Computed values

compound & symmetry & system & functional & remark & formation energy with Fermi level in mid gap [eV] \\
\hline
Na$_3$SbO$_3$ & I$\bar{4}$3m & native Sb interstitial, at the chemical potential limit most favorable to the defect & r2SCAN with HSE06 band edges & further charges may be stable & 3.96 \\
15R-zinc monosulfide & - & Cu on the Zn site, Wyckoff position 3a at (0, 0, 0), chemical potentials most favourable to the defect & r2SCAN with HSE06 band edges & further charges may be stable & 0.04 \\
ordered Hg$_{0.125}$Cd$_{0.875}$Te & F$\bar{4}$3m & Li on the Cd site, 24g site at (0.0, 0.25, 0.25), under growth conditions most favorable to the defect & r2SCAN+rVV10 with HSE06 band edges & - & 0.25 \\
ZnSnSbAs & Cc & C on the Sb site, at the chemical potential limit most favorable to the defect & r2SCAN+rVV10 with HSE06 band edges & - & 2.61 \\
La2WO6 & Pmn21 & Zr on La's site, site 2a at 0 0.04 0, in the growth that favours it most & r2SCAN with HSE06 band edges & further charges may be stable & -0.73 \\
La$_3$YO$_6$ & R$\bar{3}$ & La on the Y site, 3b (0 0 0.5), allowed μ$_i$ giving the lowest defect E$_{form}$ & r2SCAN with HSE06 band edges & - & 0.10 \\
magnesium tellurite molybdate (MgMoTeO$_6$) & P2$_1$2$_1$2 & Mo-site vacancy, at the chemical potential limit most favorable to the defect & r2SCAN+rVV10 with HSE06 band edges & - & 4.79 \\
ordered Mg$_{0.25}$Cd$_{0.75}$S & P$\bar{4}$3m & Cd on the Mg site, at the chemical potential limit most favorable to the defect & r2SCAN+rVV10 with HSE06 band edges & - & -0.07 \\